First-principles data

| crystal | space group | method | result |
|---|---|---|---|
| MnF₄ | Pnma | r²SCAN+U+rVV10 | electron effective mass along the a axis 0.63 m0; electron effective mass along b 38 m0 |
| Ca₂Rb₃H₄F₃ | Immm | r²SCAN | electron effective mass along the a axis 0.69 m0; electron effective mass along b 0.73 m0 |
| AuNa₃K₂O₄ | C2/m | r²SCAN | electron m* at 10° relative to [101] 0.48 m0; electron effective mass along b 0.49 m0; electron m* at 9° relative to [101̄] 0.87 m0 |
| AgPdO₅P | P1̄ | r²SCAN | electron m* at 12° relative to [11̄1̄] 4.4 m0; me* at 26° from the (100) plane normal 7.9 m0; electron effective mass me* (16° off the b-axis) 24 m0 |
| Rb3NaBe2H8 | P-3m1 | r²SCAN | effective mass of electrons in the (001) plane 0.67 m0; electron effective mass along [001] 0.49 m0 |
| CuKCl₂ | R3̄m | r²SCAN+rVV10 | effective mass of electrons in the (001) plane 0.85 m0; electron effective mass along [001] 0.45 m0 |
| Li4BiScO6 | C2 | r²SCAN | me* at 9° from the (100) plane normal 0.64 m0; electron effective mass along b 0.67 m0; electron m* at 9° relative to the c axis 1.2 m0 |
| ZnLi₂GeS₄ | Pna2₁ | r²SCAN | electron effective mass along b 0.66 m0; electron effective mass along [001] 1.4 m0; electron effective mass along the a axis 2.3 m0 |
| GaCuRbF₆ | C2 | r²SCAN | electron effective mass along b 20 m0; me* at 9° from the (100) plane normal 32 m0 |
| In₂Zn₃Te₆ | R3 | r²SCAN+rVV10 | effective mass of electrons in the (001) plane 0.14 m0; electron effective mass along [001] 0.25 m0 |
| ZrCuCsS₃ | Cmcm | r²SCAN | electron effective mass along the a axis 0.32 m0; electron effective mass along [001] 11 m0; electron effective mass along b 20 m0 |
| InLi₂RbCl₆ | R3̄ | r²SCAN+rVV10 | effective mass of electrons in the (001) plane 0.97 m0; electron effective mass along [001] 1.0 m0 |